Computed values

We ran rev-vdW-DF2 on a freestanding sheet of WMo2Se4Te2 [Cm, monoclinic] (1 monolayer) (remark: doubtful) and found that its electron affinity is 4.20 eV.
When ordered V2Ge0.5Si0.5N [P-6m2, hexagonal] is calculated with r2SCAN meta-GGA, the density of states within about 0.4 eV of the Fermi level is 0.741 states/eV per atom.
We ran PET-OMat-S (machine-learned potential) on the (11-20) surface of Pb3Sn2STe4 [R3m] (4.4 Å film) and found that its surface energy is 0.14 J/m².
We ran r2SCAN meta-GGA on SrCaF2 [R-3m] and found that its lattice constant a is 4.140 Å and its lattice constant c is 18.62 Å.